Calculated properties

Q: What does r2SCAN give for Ta in Im-3m (in uniaxial strain normal to (100), lateral lattice held) (remark: past the first instability in r2SCAN)?
A: The distance between the Ta-Ta neighbours that the load stretches most (at 57% tensile strain) is 5.186 Å, the distance between the Ta-Ta neighbours that the load stretches most (at 60% tensile strain) is 5.285 Å, the distance between the Ta-Ta neighbours that the load stretches most (at 63% tensile strain) is 5.384 Å, the distance between the Ta-Ta neighbours that the load stretches most (at 66% tensile strain) is 5.483 Å and the distance between the Ta-Ta neighbours that the load stretches most (at 69% tensile strain) is 5.582 Å.